First-principles data

crystal & space group & functional & total (electronic + ionic) dielectric constant & experiment \\
\hline
Cs$_{2}$CrF$_{6}$ & Fm$\bar{3}$m & r2SCAN+U and HSE06 & 5.2 & - \\
ordered BaHf$_{0.5}$Ti$_{0.5}$O$_{3}$ & P4mm & r2SCAN & 45.2 & BaHf0.5Ti0.5O3 (alloy, amorphous): static permittivity = 18 (film, at 100 kHz, as deposited at 400 C, approximate, capacitance-voltage) \\
Ca2TeSe & R-3m & r2SCAN and r2SCAN+rVV10 & 11.2 & - \\
ScSb$_{3}$S$_{6}$ & P2$_{1}$/m & r2SCAN and r2SCAN+rVV10 & 38.9 & - \\
SrSc2S4 & Pnma & r2SCAN & 16.8 & - \\
FeSc(AsO$_{4}$)$_{2}$ & I$\bar{4}$m2 & r2SCAN+U and HSE06 & 19.2 & - \\
strontium pyrovanadate & C2/m & r2SCAN & 8.3 & - \\
ordered BaZr$_{0.5}$Ti$_{0.5}$O$_{3}$ & Fm$\bar{3}$m & r2SCAN & 130.0 & - \\
La$_{4}$Cu$_{4}$O$_{4}$SeS$_{3}$ & P4mm & r2SCAN & 20.6 & - \\
AgAuF$_{6}$ & P312 & r2SCAN & 13.4 & - \\
Ba$_{4}$IrO$_{6}$ & R$\bar{3}$c & r2SCAN and HSE06 & 18.3 & - \\
cerussite (lead carbonate) & Pnma & r2SCAN & 26.7 & static permittivity = 18.58 \\
yttrium metaphosphate & P2$_{1}$/m & r2SCAN & 5.6 & - \\
RuO(SO$_{4}$) & C2/c & r2SCAN and HSE06 & 22.1 & - \\
orthorhombic Dy$_{2}$TiO$_{5}$ & - & r2SCAN & 14.7 & Dy2TiO5 (phase not stated): static permittivity = 19.3 (film, reactively sputtered gate dielectric) \\
LiUO$_{2}$(PO$_{4}$)·4H$_{2}$O & P4/n & r2SCAN and r2SCAN+rVV10 & 6.1 & - \\
SrZnCl$_{4}$ & I4$_{1}$/a & r2SCAN and r2SCAN+rVV10 & 8.0 & - \\
SrAl$_{2}$O(BO$_{3}$)$_{2}$ & R32 & r2SCAN & 5.3 & - \\
Cs$_{2}$NbF$_{6}$ & C2/m & PBEsol+U & 8.7 & - \\
CuCo$_{2}$(PO$_{4}$)$_{2}$ & P$\bar{1}$ & r2SCAN+U and HSE06 & 6.8 & - \\
lithium zinc antimonide & F$\bar{4}$3m & r2SCAN & 18.2 & - \\
MgZnRhO$_{4}$ & Imma & PBEsol+U & 13.2 & - \\
Cu2Ge3O8 & C2/m & r2SCAN and HSE06 & 10.6 & - \\
LaSnF$_{7}$ & P2$_{1}$/c & r2SCAN & 6.7 & - \\